Calculated properties

According to r²SCAN molecular dynamics, the recoil ejection of GeO from the surface of initially clean Ge(100)-p(2×2) (asymmetric dimers) with 0.8 O/nm² added (single trajectory, E_recoil = 5.461 eV, whole-group kick of GeO (shared ligands counted) outward along the surface normal, 2 Ge-Ge + 1 O-Ge anchoring bonds, Ge depth 0.07 Å below the highest atom, 1.28 nm² cell at 0 K) has an out-of-plane translational kinetic energy of the GeO group at time 15.89 fs of 4.23 eV, an out-of-plane translational kinetic energy of the GeO group at time 36.34 fs of 2.10 eV, an out-of-plane translational kinetic energy of the GeO group at time 63.34 fs of 1.37 eV, an out-of-plane translational kinetic energy of the GeO group at time 90.34 fs of 1.74 eV, an out-of-plane translational kinetic energy of the GeO group at time 117.34 fs of 1.16 eV and an out-of-plane translational kinetic energy of the GeO group at time 156.34 fs of 0.62 eV.